First-principles data

| Formula | Symmetry | Theory | Result |
|---|---|---|---|
| Au2 Co1 In1 O6 | C2/c | r2SCAN+U | Vzz at the Au nucleus 9.74 ×10²¹ V/m²; (Vxx − Vyy)/Vzz at the Au site 0.52 |
| Hf1 Mg5 Pt6 | Cmmm | r2SCAN | Vzz at the Hf nucleus -11.0 ×10²¹ V/m²; (Vxx − Vyy)/Vzz at the Hf site 0.64; magnitude of CQ(Hf) 895 MHz; highest zero-field quadrupole resonance frequency of the Hf nuclei 183 MHz |